Computed values

Q: What does PET-OMAD-S (machine-learned potential) give for ZrCoBi in F-43m (-0.75% uniaxial strain along [110])?
A: The wavenumber of the lowest-lying optical phonon at the Brillouin zone centre (negative if imaginary) is 177.7 1/cm.